DFT results

[DFT-r2SCAN] VTiTe4, bismuth replacing tellurium (next to 1 Ti and 2 V) in a sheet, 1 in every 24 substituted: density of states within about 0.4 eV of the Fermi level = 0.466 states/eV per atom, spin polarisation near the Fermi level = 37.21 %, net spin moment of the cell = 9.421 μB, largest spin moment on one atom = 1.653 μB